bare Rh(111), surface Rh atom (bonded to 9 Rh, and to Si of the adsorbate; 0.1 Å above the adsorbate-free surface's top heavy atom; one of 2 alike) beside intact adsorbed SiCl2, coverage 1.01 per nm²; r²SCAN ΔSCF on r²SCAN+rVV10 geometries (remark: its lab check passed, but had no case like this; at best metastable, as a reacted form is lower); EB(Rh 3d5/2) (EF = 0, calibrated to one experimental line): 307.01 eV; Rh 3d5/2 chemical shift referenced to the substrate's own Rh 3d5/2 line: -0.21 eV; Rh 3d5/2 initial-state shift vs. the substrate line: -0.45 eV; relaxation contribution to the Rh 3d5/2 chemical shift with respect to the substrate peak: 0.24 eV